* Cd$_4$LaY [F$\bar{4}$3m]: HSEsol density of states within about 0.2 eV of the Fermi level 0.571 states/eV per atom
* BeZnPb$_2$Sb$_3$P [P1]: PET-OMat-S (machine-learned potential) bulk modulus 44 GPa
* K$_2$TeSOF$_4$ [Cm]: r²SCAN formation energy -2.00 eV per atom
* BaSrCa4P4 [C2/m]: HSE06 highest zone-centre vibration of the computed cell 270.4 cm⁻¹, energy of mixing from BaCa2P2 and SrCa2P2 in the P-3m1 structure 5.589 meV/atom
* Zr$_5$Cd [P4/mmm]: PBEsol elastic constant C33 132.1 GPa, elastic constant C44 49.46 GPa, Drude plasma energy (mean over directions) 3.986 eV, Drude plasma energy (in the basal plane) 4.284 eV, resistivity times mean free path, ρλ (mean over directions) 12.33 10⁻¹⁶ Ω m², resistivity times mean free path, ρλ (in the basal plane) 10.31 10⁻¹⁶ Ω m²
* CsKRbLaI$_6$ [R3]: mBEEF volume 55.9 Å³ per atom
* Ga2Al2PAs3 [Fmm2], -1.5% biaxial strain in the (001) plane: OFR2 energy relative to the unstrained cell 3.876 meV/atom, mean in-plane stress, positive in tension -1.931 GPa
* Ca$_2$RhNiGe$_2$ [P$\bar{4}$m2]: HSE06 (remark: without LO-TO splitting) highest zone-center phonon frequency 238 cm⁻¹